First-principles data

PBEsol on HSE06 geometries gives Tc on Ti's site in rutile TiO2 [P42/mnm] (charge +2, spin 1/2, about C2 symmetry, nucleus: Ti with 6 O at 1.87 to 2.04 Å, 3.04 Å from the atom with the most spin, mean of 2 alike) (remark: not checked against measurements) a quadrupole coupling eQVzz/h of ⁴⁷Ti of -14.0 MHz.